Simulation summary

gas-phase oxidative addition Ru(PhEt) + HBr → RuH(PhEt)Br, PhEt: ethylbenzene
functional: ωB97X-V
Hirshfeld charge of Ru in the first reactant: 0.20 e

the gas-phase oxidative addition RuH2(PF3)3 + HI → RuH3I(PF3)3
functional: ωB97X-D3(BJ)
Hirshfeld charge of Ru in the first reactant: 0.06 e
d(I–H) of the reacting bond in the second reactant: 1.61 Å
Mayer bond order (MBO) of the reactive I–H bond in the second reactant: 0.99
Hirshfeld charge on I in the second reactant: -0.06 e